Q: What does r2SCAN give for Cu₂SeCl (I4̄2d)?
A: The bulk modulus is 58 GPa.

Q: What does HSE06 give for Al4C2SeS (P3m1)?
A: The magnetic moment is 0.0 μB per atom.

Task: estimate the r2SCAN result for ZnInAsSe (R3m).
Answer: change of the gap with temperature near 300 K at a fixed lattice, with r2SCAN's phonons -0.302 meV/K

Q: What does HSE06 give for yttrium tin iodide (Y₂SnI₂) (R3̄m)?
A: The theoretical band gap is 0.3 eV.